Al3La2Ge4 (Cmce) was studied in a learned potential, quasi-harmonic to first order, on a structure that the potential relaxed and DFT didn't, where its average linear thermal expansion coefficient at 300 K (machine-learning potential) equals 16.8 ppm/K, its average Grüneisen parameter at 300 K from a machine-learning potential equals 2.04, its MLIP-predicted isochoric thermal pressure coefficient at 300 K equals 3.88 MPa/K, its lattice thermal expansion coefficient (1/a)(da/dT) at 300 K with an ML potential equals 15.9 ppm/K, its b-axis CTE at 300 K (ML potential) equals 15.7 ppm/K and its coefficient of linear thermal expansion parallel to c at 300 K (machine learning force field) equals 18.8 ppm/K.